{"compound": "hexagonal La3Ir2PtSn3(10-10)", "space_group": "#189", "system": "film thickness 13.0 Å", "method": "GGA-PBEsol", "surface formation energy [J m⁻²]": 1.21}
{"compound": "trigonal InAlPSb", "space_group": "#156", "method": "LDA", "density of states within about 0.4 eV of the Fermi energy [states/eV per atom]": 0.131}
{"compound": "rhombohedral YNi2Cu(11-20)", "space_group": "#166", "system": "film thickness 4.0 Å", "method": "GGA-PBEsol", "density of states within about 0.2 eV of the Fermi energy [states/eV per atom]": 0.753}
{"compound": "ScGe3", "space_group": "Cmcm", "system": "(001) surface, 5.7 Å film", "method": "SevenNet-l3i5 (machine-learned potential)", "surface formation energy [J m⁻²]": 0.86}
{"compound": "tetragonal In4PAsSb2", "space_group": "#121", "system": "neutral As_{i} center, calculated in a cell of 32 atoms", "method": "r²SCAN", "maximum host-atom displacement [angstrom]": 1.323}
{"compound": "trigonal CaIrSn", "space_group": "#157", "method": "HSE06", "density of states within about 0.4 eV of the Fermi energy [states/eV per atom]": 0.351}
{"compound": "pyrite-type GeN2", "system": "Nb_{Ge} center, site fraction 1/16", "method": "HSE06", "computed gap between the highest occupied and lowest unoccupied levels [eV]": 1.688, "net spin magnetic moment per cell [Bohr magnetons]": 1, "maximum local spin moment [Bohr magnetons]": 0.559}
{"compound": "Lu3ScH4O4Se4", "space_group": "Cm", "method": "HSE06", "ΔHf [eV atom⁻¹]": -2.06}
{"compound": "cubic Ba2TiNbO6", "space_group": "#225", "system": "neutral V_{Nb} center, 40-site supercell, all Δμ = 0 relative to the elemental phases", "method": "GGA-PBEsol", "formation energy E_f [eV]": 6.77}
{"compound": "tetragonal La5In2As", "space_group": "#140", "system": "Sn_{As} center, site fraction 1/4", "method": "LDA", "remark": "doubtful: it includes the strain energy of another functional's geometry", "substitution energy E_sub [eV]": 0.75}
{"compound": "Al4GaN3As2", "space_group": "P1", "method": "HSE06", "ΔHf [eV atom⁻¹]": -0.77}
{"compound": "monoclinic MoSi2O6", "space_group": "#15", "method": "HSE06", "ΔHf [eV atom⁻¹]": -2.43}
{"compound": "monoclinic Pd2AgCu9Sn4", "space_group": "#6", "system": "Au_{Cu} center (site 3 of 9), site fraction 1/18", "method": "r²SCAN", "unit-cell edge length a [angstrom]": 4.767, "lattice parameter b [angstrom]": 4.409, "unit-cell edge length c [angstrom]": 11.45, "average distance from the dopant site to its 12 nearest neighbors [angstrom]": 2.816, "relative change in volume per atom [%]": 1.592}
{"compound": "Hf3Zr2Se10", "system": "nanosheet", "method": "HSEsol", "ionization energy [eV]": 6.22}
{"compound": "BaYAgSe3", "space_group": "Cmcm", "system": "(110) surface, 8.1 Å film", "method": "r2SCAN+rVV10", "conduction band minimum below the vacuum level [eV]": 2.82}
{"compound": "monoclinic Ca5As4P4", "space_group": "#12", "method": "HSE06", "shortest nearest-neighbor distance [angstrom]": 2.147}
{"compound": "GaBNP", "system": "neutral Ga_{B} center in a sheet, calculated in a cell of 32 atoms", "method": "r²SCAN", "ionization energy [eV]": 5.42}
{"compound": "trigonal K2CuIrH6", "space_group": "#164", "method": "MACE-MPA-0 (machine-learned potential)", "V/N [Å3/atom]": 14.1}
{"compound": "orthorhombic WMoIrRh", "space_group": "#47", "system": "Au_{Rh} center, site fraction 1/8", "method": "GGA-PBEsol", "substitution energy E_sub [eV]": 1.19}
{"compound": "tetragonal In2Ga3P5", "space_group": "#119", "method": "HSE06", "computed bandgap [eV]": 1.94, "lab value": "Ga0.6In0.4P (alloy, F-43m): band gap = 1.85 eV (approximate; 30-35 nm film made by In ion implantation of GaP(111) and annealing)"}
{"compound": "MnFeAl2", "space_group": "Fm-3m", "system": "(110) surface, 4.1 Å film", "method": "GGA-PBEsol", "density of states within about 0.2 eV of the Fermi energy [states/eV per atom]": 0.644, "spin polarisation of the electronic states near the Fermi level [%]": -29.76, "maximum local spin moment [Bohr magnetons]": 2.819}
{"compound": "tetragonal SrMgIn3(100)", "space_group": "#119", "system": "film thickness 7.0 Å", "method": "GGA-PBEsol", "E_vac − EF [eV]": 3.80}
{"compound": "AmP", "space_group": "Fm-3m", "system": "(110) surface, 8.0 Å film", "method": "PBEsol+SOC", "magnetic moment [μB/atom]": 2.83}
{"compound": "monoclinic MgLaCu2Si2", "space_group": "#12", "system": "neutral V_{La} center, calculated in a cell of 24 atoms", "method": "r²SCAN", "average outward displacement of the defect's nearest neighbors [angstrom]": -0.004, "maximum host-atom displacement [angstrom]": 0.122}